Computed values

| Formula | Space group | System | Method | Remark | Result |
|---|---|---|---|---|---|
| transition state in the aqueous cleavage of the Y-O bond of Y(OH)F(H2O)-OY(OH)2(H2O) (a cluster model of Y2O3) by acid hydrolysis with H3O⁺ | - | 3 further explicit waters, etchant at 1 mol/L, hydrolysis; at this point: Y-O breaks | B3LYP-D4/C-PCM | - | length of the Y–O bond to the leaving group 3.074 Å; unsigned wavenumber of the imaginary mode 111 1/cm |
| gas-phase dissociative electron attachment e⁻ + Si(allyl)Me3 → SiMe3⁻ + allyl | - | - | ωB97M-V//ωB97X-D3(BJ) | not checked against measurements | thermodynamic threshold (T = 0 K) 2.42 eV |
| rutile TiO2 | P42/mnm | vacancy of O next to a vacancy of Ti, charge -2, atom: O with 2 Ti at 1.82 Å, 2.0 Å from the defect | DFT-r2SCAN | - | net Bader charge on O in the ground state -1.00 e; Δq_Bader(O) relative to the pristine bulk 0.17 e |
| Ni–Cd pair (neutral atoms, isolated) | - | lowest-energy state found, separate α and β spatial orbitals | scalar-relativistic PBE0 | unlike r2SCAN's | net number of unpaired spins at a separation of 0.3 Å 2; net number of unpaired spins at a separation of 1.8 Å 2 |
| Si dangling bond back-bonded to two N and one O near the Si4O5N2/Si(001) interface | - | 1.9 Å deep in a-Si4O5N2, measured from interface 1 | DFT-HSE06 | one site in one model | net spin magnetic moment in charge state -1 0.00 μ_B; Si–O bond length, the shortest bond of the Si atom, in charge state -1 1.706 Å; IAO charge on the silicon atom (q = -1) 0.73 e |
| the reaction SiCl2F* → SiCl2* + F* on Ni-terminated δ-Ni2Si(100) (axes b < a < c) | - | - | RPBE//rev-vdW-DF2 | - | E_a from the adsorbed reactant 1.20 eV |
| H-terminated Si(110) (apart from the reaction site) | - | band of the torsion of SiH bonded to Si (mixed with the bend of H bonded to two Si; one mode per cell) at the reacting site after the step SiH2CH3* → SiH* + CH4(g) (at two bonded surface atoms (Si-SiH2CH3 and Si-H)), cell covering 1.3 square nanometres | DFT-PBEsol | not checked against measurements; the product may have lower forms | surface-normal component of the infrared intensity per cell 0.6 km/mol |
| gaseous Si(OH)(OtBu)2 | - | name: bis(tert-butoxo)(hydroxo)silicon | binary-encounter-Bethe (BEB) theory on Hartree-Fock orbitals with an ωB97M-V threshold | not checked against measurements | Maxwellian EII rate coefficient at kT_e = 2 eV 6e-16 m³/s; Maxwellian EII rate coefficient at kT_e = 3 eV 4.3e-15 m³/s; Maxwellian EII rate coefficient at kT_e = 5 eV 2.9e-14 m³/s; Maxwellian EII rate coefficient at kT_e = 10 eV 1.7e-13 m³/s |